First-principles data

formula, symmetry, case, method, remark, effective mass of electrons [m_0], experiment
RbHg2ScTe4, I222, +1.5% shear strain between [010] and [100], GLLB-SC, -, 0.57, -
strontium tantalum oxide (Sr2Ta2O7), No. 36, [010] axis strained uniaxially by +1.5%, DFT (PBEsol), -, 0.67, -
GaAlS2Se, No. 36, "biaxial ε∥ = +0.8%, (010) plane", rev-vdW-DF2, -, 0.41, -
MgSc2O4, Cmce, on the lattice of MgLu2O4, mBEEF, -, 1.34, -
lead hafnium titanium oxide (Pb3HfTi2O9), No. 6, -, DFT (r2SCAN), doubtful, 1.14, -
Li7TaO6, R3, -0.5% biaxial strain in the (10-10) plane, DFT (PBEsol), doubtful, 2.39, -
Hf2TeOH2Br2, No. 6, -, r2SCAN+D3(BJ), -, 0.79, -
barium bismuth oxide (Ba2Bi2O7), No. 12, "biaxial ε∥ = -1.2%, (010) plane", DFT (r2SCAN), -, 0.62, -
magnesium tantalum oxide (MgTa2O6), No. 12, -, DFT (r2SCAN), doubtful, 1.63, -
MoO3-II, No. 11, -, vdW-DF-C09, doubtful, 0.93, -
strontium magnesium phosphide (SrMg2P2), No. 139, at the lattice parameters of BaMg2P2, LMBJ, -, 0.34, -
Pb3CdS4, P4/mmm, -, DFT (r2SCAN), -, 0.34, -
C12H16Cl4N2O6Pt, No. 2, -, EV93, -, 2.51, -
Ga2In4Se5S, No. 156, [1-100] axis strained uniaxially by +1.2%, r2SCAN+D3(BJ), -, 0.13, -
SrGe2Te3, No. 164, -, rVV10+SOC, -, 0.15, -
potassium indium chloride (KInCl3), No. 146, -, DFT (LDA), -, 0.53, -
C17H15NO4, No. 1, -, r2SCAN+D3(BJ)-ATM, -, 4.51, -
molybdenum osmium telluride (Mo2OsTe4), No. 2, -, DFT (PBEsol), doubtful: the gap is so narrow that the bands may be inverted, 0.64, -
yttrium copper fluoride (YCuF6), No. 148, -, HLE17, doubtful, 2.26, -
strontium magnesium oxide (SrMg4O5), No. 12, "biaxial ε∥ = +3%, (001) plane", DFT (r2SCAN), -, 0.36, -
C8H26Al2N4, No. 2, "+2% biaxial strain parallel to (001), zero out-of-plane strain", r2SCAN+D3(BJ), -, 1.18, -
pyrite-type SnO2, No. 205, strained +1.12% in shear between [110] and [001], DFT (PBEsol), -, 0.13, unstrained SnO2 (P42/mnm): electron mass = 0.3 m_e (density-of-states)
KNaBeGeCl6, R3, -1% biaxial strain in the (0001) plane, DFT (PBEsol), -, 1.15, -
potassium aluminum tantalum oxide (KAl2TaO6), No. 148, -, BEEF-vdW, -, 1.41, -